Cr2NbO6 (Pbcn) was studied in r²SCAN+U, where its maximum local moment m_max equals 2.13 μ_B, its volume magnetization μ0M equals 0.63 T, its absolute DOS spin polarization at EF equals 100 % and its ferromagnetic stabilization energy relative to the lowest competing magnetic order equals 4 meV per magnetic atom.
The (-211) surface of Sc2Zr2Ta7C9 (P-1) was studied in r²SCAN, where its E_surf equals 1.98 J m⁻².
As2BaTi (P4/nmm) was studied in r²SCAN, where its mass density equals 4.99 g/cm3, its decomposition energy (negative if stable) equals -3 meV per atom, its cohesive energy Ec equals 4.32 eV per atom and its DOS at EF equals 0.07 per eV per atom.
Within r²SCAN, HoMn12 (I-4m2) is found to have a G of 62 GPa and an E of 142 GPa.
Within r²SCAN+U, Cu5MnRh6O13 (P-6m2) is found to have an average volume per atom of 11.6 Å3/atom.
LaN16Sr7Ti6V2 (P4mm) (double counting: fixed, bands: pbesol, kelvin: 600) was studied in PBEsol+DMFT at 600 K with a fixed double counting, where its DMFT magnetic-ion character of the band-edge states (lesser of the two edge values, 0 if there is no gap or a broad band defines it) equals 0.00 %.
K3OsNb2O9 (P63/mmc) was studied in r²SCAN, where its mass density equals 5.49 g/cm3, its decomposition energy (negative if stable) equals 12 meV per atom and its cohesive energy Ec equals 5.61 eV per atom.
Within HSE, O6Re2Tc (P-31m) is found to have a calculated minimum direct energy gap of 0.76 eV.
Within r²SCAN+rVV10, GeMoO5 (P-1) is found to have a mass density of 5.50 g/cm3, a decomposition energy (negative if stable) of 38 meV per atom and a cohesive energy Ec of 5.45 eV per atom.
Within r²SCAN+rVV10, CoSiTe4 (Cmcm) is found to have an average volume per atom of 25.5 Å3/atom.
Within r²SCAN+rVV10, BiCuO4Ti (P3) is found to have an average volume per atom of 12.8 Å3/atom.
Within r²SCAN+rVV10, Cu2Hg2O5 (P1) is found to have an average volume per atom of 12.1 Å3/atom.
Within r²SCAN+rVV10, MnNiS2 (P63/mmc) is found to have an average volume per atom of 15.3 Å3/atom.
AgGa2Pd (F-43m) was studied in r²SCAN, where its average volume per atom equals 16.1 Å3/atom.
Within r²SCAN+rVV10, AsSb (C2/m) is found to have an incompressibility of 27 GPa.
Within r²SCAN+rVV10, CdPbAs8 (P-1) is found to have a G of 16 GPa and an E of 42 GPa.
FeKO4Si (Cc) was studied in r²SCAN+U, where its magnetic moment equals 0.00 Bohr magnetons per atom.
Ba4Mo2TcO12 (R-3m) was studied in r²SCAN+U, where its magnetic moment equals 0.00 Bohr magnetons per atom.
NbFe6Ga3Al2 (P2/m) was studied in r²SCAN, where its maximum local moment m_max equals 2.54 μ_B, its volume magnetization μ0M equals 0.00 T and its absolute DOS spin polarization at EF equals 0.00 %.
Within r²SCAN+rVV10, BCo2PSe6 (Pmn21) is found to have a magnetic moment of 0.00 Bohr magnetons per atom.
Within r²SCAN+rVV10, PtSb4Si4Te11 (P1) is found to have a vacuum level offset ΔE_vac between the two sides of an isolated layer of 0.04 eV.
GaTi2V5 (Fm-3m) was studied in r²SCAN (remark: the magnetic order is undecided), where its magnetic moment equals 0.16 Bohr magnetons per atom.
Within r²SCAN, As2Ta (C2/m) is found to have a mass density of 10.14 g/cm3, a decomposition energy (negative if stable) of -113 meV per atom, a cohesive energy Ec of 5.10 eV per atom and a DOS at EF of 0.07 per eV per atom. When it is measured, the density is 10.34 g/cm³ (NbAs2 type, X-ray density, X-ray diffraction).
S5V2Zr (P21/m) was studied in r²SCAN+rVV10 (remark: the magnetic order is undecided), where its maximum local moment m_max equals 1.94 μ_B, its volume magnetization μ0M equals 0.30 T, its absolute DOS spin polarization at EF equals 100 % and its ferromagnetic stabilization energy relative to the lowest competing magnetic order equals 0.0 meV per magnetic atom.
FLa (P21/c) was studied in r²SCAN, where its ΔEf equals -2.96 eV per atom.
Within r²SCAN, the (031) surface of FeNi2Ge3 (Pnma) is found to have an E_surf of 1.36 J m⁻².
As2BFe3Mn3 (P-62m) was studied in r²SCAN, where its mass density equals 7.64 g/cm3, its decomposition energy (negative if stable) equals 65 meV per atom, its cohesive energy Ec equals 4.21 eV per atom and its DOS at EF equals 0.25 per eV per atom.
CuP2PdV (P-4m2) was studied in r²SCAN+rVV10, where its ΔEf equals -0.43 eV per atom.
Fe3LaO9Sr2 (P-3c1) was studied in r²SCAN+U, where its mass density equals 5.94 g/cm3 and its decomposition energy (negative if stable) equals -1 meV per atom.
Within r²SCAN+U, BMnO5Y (Pnna) is found to have a magnetic moment of 0.00 Bohr magnetons per atom.
Fe2RhTa (Fm-3m) was studied in r²SCAN, where its average volume per atom equals 13.9 Å3/atom.
monazite-type CaO4Se was studied in HSE, where its calculated minimum direct energy gap equals 5.85 eV and its calculated Eg (with SOC) equals 5.85 eV.